Compound, Symmetry, Case, Theory, Result, measured
InP, -, "(001) biaxial strain, ε = -1%", Vashishta (force field), "E_strain 1.530 meV per atom; average in-plane normal stress (+ tensile, − compressive) -0.978 GPa", -
wurtzite AlP, No. 186, -, DFT (PBEsol), a-axis length 3.861 Å; unit cell dimension c 6.339 Å; density 2.352 g cm⁻³; mean nearest-neighbour (NN) spacing 2.366 Å, "AlP (cubic, F-43m): density 2.4 g/cm³ (300 K)"